Computed values

RPBE//r2SCAN+rVV10 predicts that the reaction Al(TMEDA)* + 3 F* → Al vacancy + AlF3(TMEDA)(g) (TMEDA = tetramethylethylenediamine) at a top Al atom (originally bonded to 6 F) on 6-coordinate surface site on α-AlF3(01-12) (in-plane supercell area: 1.92 nm2) (remark: not checked against measurements) has a desorption energy of the etching product of 2.26 eV.